First-principles data

Ir(111), with a quarter layer of O in fcc hollows (2×2), Cl atom (bonded to Si, and to Ir of the surface) of intact adsorbed SiMe2Cl2, coverage 0.98 per nm² by r2SCAN+rVV10 (remark: at best metastable, as a reacted form is lower) → bond length Cl-Si 2.14 Å, bond length Cl-Ir (to the surface) 2.55 Å, height above the adsorbate-free surface's top heavy atom 1.3 Å